We ran PBE on MgCdIn4O8 in F-43m and found that its volume is 13.9 Å^3/atom.
When GeSiO₄ in P2/c, no. 13 (+2% isotropic strain within the (001) plane) is calculated with HSE06@PBE, the theoretical Eg^dir is 4.406 eV.
We ran PBE on YbScSi2 in Amm2 (-0.75% biaxial strain in the (100) plane) (remark: doubtful) and found that its DOS near EF (about ±0.2 eV) is 0.595 states/eV per atom, its mean Fermi speed is 3.405 10⁵ m/s and its strain energy per atom is 1.247 meV atom⁻¹.
We ran PBEsol on Ag₂NiGeO₄ in Pmm2, no. 25 (+2% biaxial strain parallel to (001), zero out-of-plane strain) and found that its DOS near EF (about ±0.2 eV) is 0.303 states/eV per atom, its spin polarization P close to the Fermi level is 24.08 %, its maximum site-projected spin moment is 0.396 Bohr magnetons, its strain energy per atom is 9.662 meV atom⁻¹ and its half-trace of the in-plane stress tensor (compression negative) is 6.581 GPa.
When a 2D form of gallium arsenide is calculated with PBE (remark: doubtful), the WF is 5.21 eV.
When BaSr₂Hf₃O₉ in Cmmm, no. 65 (lattice parameters set to BaSr₂Ti₃O₉ values) is calculated with WC (remark: doubtful), the hole effective mass (harmonic mean over directions) is 0.556 m₀.
When MgZnGe2O6 in Cm is calculated with PBE (remark: doubtful: it includes the strain energy of another functional's geometry), the formation energy from the elements is -1.63 eV/atom.
When HfVN₂ in Imm2, no. 44 (lattice parameters set to NbVN₂ values) is calculated with r2SCAN, the DOS near EF (about ±0.2 eV) is 0.171 states/eV per atom, the mean Fermi speed is 2.082 10⁵ m/s, the spin polarization P close to the Fermi level is -50.33 % and the maximum site-projected spin moment is 0.634 Bohr magnetons.
We ran PBE on TiMo₃S₈ in P6̄m2, no. 187 and found that its theoretical band gap Eg is 0.00 eV.
When ZnSiN2 in R-3m is calculated with r2SCAN, the hole effective mass (harmonic mean over directions) is 0.667 m₀.
We ran PBE+U on Cu₂PtV₂O₇ in Imma, no. 74 and found that its volume is 15.0 Å^3/atom.
We ran PET-OMAD-S (machine-learned potential) on NaLiTaNbO6 in C2 (-0.5% uniaxial strain along [001]) and found that its volume is 12.9 Å^3/atom.